Computed values

| Compound | Symmetry | Case | Functional | Electron band mass [m_e] |
|---|---|---|---|---|
| ordered Hf0.25Zr0.75S2 | I-42m, No. 121 | at a pressure of 1 GPa | DFT-PBE | 0.26 |
| GeO8Ti3 | P312, No. 149 | uniaxial strain ε = -3% along [0001] | GFN1-xTB (tight binding) | 2.27 |